First-principles data

polar o-HfO2 co-doped on the cation sublattice with Mg (3.12%) and Ta (6.25%), σ = 0, Hf29Ta2MgO64 SQS (one configuration), homogeneous P reversal through P4_2/nmc
functional: DFT (r2SCAN)
remark: the same calculation in r2SCAN+rVV10 missed its lab check; real films switch at far lower fields
intrinsic coercive field from the path's steepest slope (forward): 15.9 MV/cm
intrinsic coercive field from the path's steepest slope (backward): 16.7 MV/cm

w-ZnO:Cd with Cd at 25% of cation sites, biaxially strained (-3%) (0001) film, single Zn36Cd12O48 SQS, coherent polarization reversal through the layered hexagonal phase
functional: DFT-PBEsol
remark: the same calculation in r2SCAN+rVV10 missed its lab check; real films switch at far lower fields
intrinsic coercive field from the path's steepest slope (forward): 43.4 MV/cm
intrinsic coercive field from the path's steepest slope (backward): 41.0 MV/cm

polar o-HfO2 co-doped on the cation sublattice with Sr (3.12%) and Mo (3.12%), σ = 0, Hf30SrMoO64 SQS (one configuration), homogeneous P reversal through P4_2/nmc
functional: DFT (LDA)
remark: the same calculation in r2SCAN+rVV10 missed its lab check; real films switch at far lower fields
intrinsic coercive field from the path's steepest slope (forward): 14.0 MV/cm
intrinsic coercive field from the path's steepest slope (backward): 13.5 MV/cm

AlN (wurtzite), Mg content 8.33% and Hf content 8.33% of cation sites, biaxially strained (+2%) (0001) film, single Al40Mg4Hf4N48 SQS, coherent polarization reversal through the layered hexagonal phase
functional: DFT (LDA)
remark: the same calculation in r2SCAN+rVV10 missed its lab check; real films switch at far lower fields
intrinsic coercive field from the path's steepest slope (forward): 17.9 MV/cm
intrinsic coercive field from the path's steepest slope (backward): 17.7 MV/cm

AlN (wurtzite), Ca content 8.33% and Ti content 8.33% of cation sites, biaxially strained (-1%) (0001) film, single Al40Ca4Ti4N48 SQS, coherent polarization reversal through the layered hexagonal phase
functional: DFT-PBEsol
remark: the same calculation in r2SCAN+rVV10 missed its lab check; real films switch at far lower fields
intrinsic coercive field from the path's steepest slope (forward): 33.6 MV/cm
intrinsic coercive field from the path's steepest slope (backward): 32.8 MV/cm

AlN (wurtzite), Mg content 8.33% and Ti content 8.33% of cation sites, biaxially strained (-1%) (0001) film, single Al40Mg4Ti4N48 SQS, coherent polarization reversal through the layered hexagonal phase
functional: DFT (LDA)
remark: the same calculation in r2SCAN+rVV10 missed its lab check; real films switch at far lower fields
intrinsic coercive field from the path's steepest slope (forward): 33.2 MV/cm
intrinsic coercive field from the path's steepest slope (backward): 31.9 MV/cm

polar orthorhombic (Pca21) ZrO2 with Ce on 12.5% of the cation sites, (001) film at 0% biaxial strain, one quasi-random Zr28Ce4O64 cell, uniform polarization reversal with oxygen crossing the cation planes, through Pbcm
functional: DFT (LDA)
remark: the same calculation in r2SCAN+rVV10 missed its lab check; real films switch at far lower fields
intrinsic coercive field from the path's steepest slope (forward): 13.9 MV/cm
intrinsic coercive field from the path's steepest slope (backward): 13.6 MV/cm

polar orthorhombic (Pca21) HfO2 with Ti on 6.25% of the cation sites, (001) film at +2% biaxial strain, one quasi-random Hf30Ti2O64 cell, uniform polarization reversal with the polar and spacer layers swapping roles
functional: DFT-PBEsol
remark: the same calculation in r2SCAN+rVV10 missed its lab check; probably an upper bound; real films switch at far lower fields
intrinsic coercive field from the path's steepest slope (forward): 33.1 MV/cm
intrinsic coercive field from the path's steepest slope (backward): 27.6 MV/cm

polar Pca2₁ phase of ZrO2 with 6.25 cat.% In and compensating vacancies on 1.56% of O sites, (001) epitaxial film, biaxial strain of 0%, alloy modelled by one Zr30In2O63 SQS, spatially uniform switching where the spacer layers turn polar and the polar layers turn into spacers
functional: DFT (r2SCAN)
remark: the same calculation in r2SCAN+rVV10 missed its lab check; real films switch at far lower fields
intrinsic coercive field from the path's steepest slope (forward): 7.8 MV/cm
intrinsic coercive field from the path's steepest slope (backward): 7.5 MV/cm

AlN (wurtzite), Ca content 8.33% and Zr content 8.33% of cation sites, biaxially strained (0%) (0001) film, single Al40Ca4Zr4N48 SQS, coherent polarization reversal through the layered hexagonal phase
functional: DFT-PBEsol
remark: the same calculation in r2SCAN+rVV10 missed its lab check; real films switch at far lower fields
intrinsic coercive field from the path's steepest slope (forward): 28.1 MV/cm
intrinsic coercive field from the path's steepest slope (backward): 26.6 MV/cm

polar orthorhombic (Pca21) HfO2 with Ca on 6.25% of the cation sites and W on 6.25% of the cation sites, stress-free, one quasi-random Hf28Ca2W2O64 cell, uniform polarization reversal with oxygen crossing the cation planes, through Pbcm
functional: DFT-PBEsol
remark: the same calculation in r2SCAN+rVV10 missed its lab check; real films switch at far lower fields
intrinsic coercive field from the path's steepest slope (forward): 18.4 MV/cm
intrinsic coercive field from the path's steepest slope (backward): 18.4 MV/cm

wurtzite AlN with Ca on 16.7% of the cation sites and Ti on 16.7% of the cation sites, (0001) film at -2% biaxial strain, one quasi-random Al32Ca8Ti8N48 cell, uniform polarization reversal through the layered hexagonal structure
functional: DFT (LDA)
remark: the same calculation in r2SCAN+rVV10 missed its lab check; real films switch at far lower fields
intrinsic coercive field from the path's steepest slope (forward): 39.7 MV/cm
intrinsic coercive field from the path's steepest slope (backward): 38.0 MV/cm

wurtzite AlN doped with Si (6.25% of cation sites), charge-compensated by cation vacancies (2.08% of cation sites), biaxially strained (-2%) (0001) film, single Al44Si3N48 SQS, coherent polarization reversal through the layered hexagonal phase
functional: DFT (LDA)
remark: the same calculation in r2SCAN+rVV10 missed its lab check; real films switch at far lower fields
intrinsic coercive field from the path's steepest slope (forward): 42.9 MV/cm
intrinsic coercive field from the path's steepest slope (backward): 43.2 MV/cm

polar Pca2₁ phase of HfO2 with 6.25 cat.% La and compensating vacancies on 1.56% of O sites, biaxially strained (0%) (001) film, single Hf30La2O63 SQS, coherent polarization reversal through the tetragonal structure
functional: DFT-PBEsol
remark: the same calculation in r2SCAN+rVV10 missed its lab check; the tetragonal structure is distorted; real films switch at far lower fields
intrinsic coercive field from the path's steepest slope (forward): 14.4 MV/cm
intrinsic coercive field from the path's steepest slope (backward): 11.1 MV/cm

polar orthorhombic (Pca21) ZrO2 with N on 3.12% of the anion sites and H on 3.12% of the anion sites, homogeneous switching, Pca2_1 → Pbcm → Pca2_1 with O crossing the cation planes, stress-free Zr32O60N2H2 cell
functional: DFT (r2SCAN)
remark: the same calculation in r2SCAN+rVV10 missed its lab check; real films switch at far lower fields
intrinsic coercive field from the path's steepest slope (forward): 15.2 MV/cm
intrinsic coercive field from the path's steepest slope (backward): 14.8 MV/cm

polar o-Hf0.5Zr0.5O2 co-doped on the cation sublattice with Y (6.25%) and Ta (6.25%), Hf14Zr14Y2Ta2O64 SQS (one configuration), (001) film strained biaxially by +2%, collective polarization reversal, anions crossing the cation planes, Pbcm-mediated
functional: DFT (LDA)
remark: the same calculation in r2SCAN+rVV10 missed its lab check; real films switch at far lower fields
intrinsic coercive field from the path's steepest slope (forward): 15.1 MV/cm
intrinsic coercive field from the path's steepest slope (backward): 15.3 MV/cm

polar orthorhombic (Pca21) HfO2 with Tm on 12.5% of the cation sites and compensating vacancies on 3.12% of the O sites, stress-free, one quasi-random Hf28Tm4O62 cell, uniform polarization reversal through the tetragonal structure
functional: DFT (LDA)
remark: the same calculation in r2SCAN+rVV10 missed its lab check; real films switch at far lower fields
intrinsic coercive field from the path's steepest slope (forward): 7.9 MV/cm
intrinsic coercive field from the path's steepest slope (backward): 5.9 MV/cm

polar orthorhombic (Pca21) ZrO2 with N on 1.56% of the anion sites and H on 1.56% of the anion sites, zero stress, Zr32O62NH supercell, homogeneous polarization switching via the tetragonal phase
functional: r2SCAN+rVV10
remark: this method missed its lab check; real films switch at far lower fields
intrinsic coercive field from the path's steepest slope (forward): 10.3 MV/cm
intrinsic coercive field from the path's steepest slope (backward): 9.8 MV/cm

polar orthorhombic (Pca21) ZrO2 with Sr on 3.12% of the cation sites and Nb on 6.25% of the cation sites, stress-free, one quasi-random Zr29Nb2SrO64 cell, uniform polarization reversal with oxygen crossing the cation planes, through Pbcm
functional: DFT (r2SCAN)
remark: the same calculation in r2SCAN+rVV10 missed its lab check; real films switch at far lower fields
intrinsic coercive field from the path's steepest slope (forward): 14.6 MV/cm
intrinsic coercive field from the path's steepest slope (backward): 15.3 MV/cm

N-substituted o-ZrO2 (Pca2₁, polar) with N on 3.12% of anion sites and compensating vacancies on 1.56% of O sites, (111) film, biaxial strain of 0%, Zr32O61N2 cell, uniform switching where the spacer layers take over the polar role and vice versa
functional: r2SCAN+rVV10
remark: this method missed its lab check; real films switch at far lower fields
intrinsic coercive field from the path's steepest slope (forward): 8.6 MV/cm
intrinsic coercive field from the path's steepest slope (backward): 5.6 MV/cm

polar o-HfO2 co-doped on the cation sublattice with Al (12.5%) and Mo (6.25%), stress-free, single Hf26Al4Mo2O64 special quasirandom structure, collective polarization reversal through the Pbcm intermediate with oxygen crossing the cation planes
functional: DFT (r2SCAN)
remark: the same calculation in r2SCAN+rVV10 missed its lab check; real films switch at far lower fields
intrinsic coercive field from the path's steepest slope (forward): 16.2 MV/cm
intrinsic coercive field from the path's steepest slope (backward): 17.8 MV/cm

polar orthorhombic Hf0.5Zr0.5O2 (S.G. 29, Pca21), 1.56% O site vacancies, uncompensated, biaxially strained (+2%) (111) film, single Hf16Zr16O63 SQS, coherent polarization reversal through the tetragonal structure
functional: DFT-PBEsol
remark: the same calculation in r2SCAN+rVV10 missed its lab check; real films switch at far lower fields
intrinsic coercive field from the path's steepest slope (forward): 10.8 MV/cm
intrinsic coercive field from the path's steepest slope (backward): 10.4 MV/cm

polar orthorhombic (Pca21) ZrO2 with Zn on 3.12% of the cation sites and compensating vacancies on 1.56% of the O sites, (001) film at 0% biaxial strain, one quasi-random Zr31ZnO63 cell, uniform polarization reversal with the polar and spacer layers swapping roles
functional: DFT-PBEsol
remark: the same calculation in r2SCAN+rVV10 missed its lab check; real films switch at far lower fields
intrinsic coercive field from the path's steepest slope (forward): 8.4 MV/cm
intrinsic coercive field from the path's steepest slope (backward): 6.0 MV/cm

wurtzite GaN with Mg on 8.33% of the cation sites and Hf on 8.33% of the cation sites, (0001) film at -2% biaxial strain, one quasi-random Ga40Mg4Hf4N48 cell, uniform polarization reversal through the layered hexagonal structure
functional: DFT (LDA)
remark: the same calculation in r2SCAN+rVV10 missed its lab check; real films switch at far lower fields
intrinsic coercive field from the path's steepest slope (forward): 44.0 MV/cm
intrinsic coercive field from the path's steepest slope (backward): 43.2 MV/cm

w-BeO:Zn with Zn at 33.3% of cation sites, fully relaxed, one Be32Zn16O48 SQS, uniform switching through the layered hexagonal (P6_3/mmc) structure
functional: DFT (LDA)
remark: the same calculation in r2SCAN+rVV10 missed its lab check; real films switch at far lower fields
intrinsic coercive field from the path's steepest slope (forward): 39.8 MV/cm
intrinsic coercive field from the path's steepest slope (backward): 40.3 MV/cm

AlN (wurtzite), Be content 8.33% and Hf content 8.33% of cation sites, fully relaxed, one Al40Be4Hf4N48 SQS, uniform switching through the layered hexagonal (P6_3/mmc) structure
functional: DFT (r2SCAN)
remark: the same calculation in r2SCAN+rVV10 missed its lab check; real films switch at far lower fields
intrinsic coercive field from the path's steepest slope (forward): 22.1 MV/cm
intrinsic coercive field from the path's steepest slope (backward): 22.9 MV/cm

w-GaN:In with In at 8.33% of cation sites, biaxially strained (0%) (0001) film, single Ga44In4N48 SQS, coherent polarization reversal through the layered hexagonal phase
functional: r2SCAN+rVV10
remark: this method missed its lab check; real films switch at far lower fields
intrinsic coercive field from the path's steepest slope (forward): 45.6 MV/cm
intrinsic coercive field from the path's steepest slope (backward): 45.5 MV/cm

polar orthorhombic (Pca21) Hf0.75Zr0.25O2 with Sr on 6.25% of the cation sites and compensating vacancies on 3.12% of the O sites, stress-free, one quasi-random Hf23Zr7Sr2O62 cell, uniform polarization reversal with the polar and spacer layers swapping roles
functional: DFT (LDA)
remark: the same calculation in r2SCAN+rVV10 missed its lab check; real films switch at far lower fields
intrinsic coercive field from the path's steepest slope (forward): 7.7 MV/cm
intrinsic coercive field from the path's steepest slope (backward): 1.9 MV/cm

polar Pca2₁ phase of HfO2 with 12.5 cat.% Sc and compensating vacancies on 3.12% of O sites, (111) epitaxial film, biaxial strain of +2%, alloy modelled by one Hf28Sc4O62 SQS, spatially uniform switching where the spacer layers turn polar and the polar layers turn into spacers
functional: DFT-PBEsol
remark: the same calculation in r2SCAN+rVV10 missed its lab check; real films switch at far lower fields
intrinsic coercive field from the path's steepest slope (forward): 7.7 MV/cm
intrinsic coercive field from the path's steepest slope (backward): 10.3 MV/cm

polar Pca2₁ phase of Hf0.25Zr0.75O2 with 6.25 cat.% Mg and compensating vacancies on 3.12% of O sites, σ = 0, Zr23Hf7Mg2O62 SQS (one configuration), homogeneous P reversal through P4_2/nmc
functional: DFT (LDA)
remark: the same calculation in r2SCAN+rVV10 missed its lab check; real films switch at far lower fields
intrinsic coercive field from the path's steepest slope (forward): 6.8 MV/cm
intrinsic coercive field from the path's steepest slope (backward): 6.4 MV/cm

ZnO (wurtzite), Na content 8.33% and In content 8.33% of cation sites, fully relaxed, one Zn40Na4In4O48 SQS, uniform switching through the layered hexagonal (P6_3/mmc) structure
functional: r2SCAN+rVV10
remark: this method missed its lab check; real films switch at far lower fields
intrinsic coercive field from the path's steepest slope (forward): 11.2 MV/cm
intrinsic coercive field from the path's steepest slope (backward): 9.2 MV/cm

polar Pca2₁ phase of HfO2 with 6.25 cat.% Sc and compensating vacancies on 1.56% of O sites, (001) epitaxial film, biaxial strain of -2%, alloy modelled by one Hf30Sc2O63 SQS, spatially uniform switching where the spacer layers turn polar and the polar layers turn into spacers
functional: DFT (r2SCAN)
remark: the same calculation in r2SCAN+rVV10 missed its lab check; real films switch at far lower fields
intrinsic coercive field from the path's steepest slope (forward): 16.2 MV/cm
intrinsic coercive field from the path's steepest slope (backward): 15.2 MV/cm